DFT results

formula	system	method	remark	O weight at the valence band maximum (VBM)	Ti contribution to the conduction band minimum
RP-phase Sr4Ti3O10 co-doped with 2 La and 2 Na at the Sr site per 2 f.u.	lowest arrangement found, stress-free, space group Pc	r2SCAN+rVV10	not checked against measurements; the Ruddlesden-Popper cell can't hold tilts that may lower it; its symmetry isn't settled	0.98	0.95